Calculated properties

Within HSE06 + transition-state theory with r2SCAN prefactors, interstitial H in amorphous In-Ga-Zn oxide (In:Ga:Zn = 3:2:1) (174-atom sample no. 3) (remark: a learned potential made the glass; the activation energy is too high, to judge by measurements) is found to have a log10 of the pre-exponential factor of the diffusion coefficient in cm²/s, q = +1, from 100 to 400 °C of -0.2.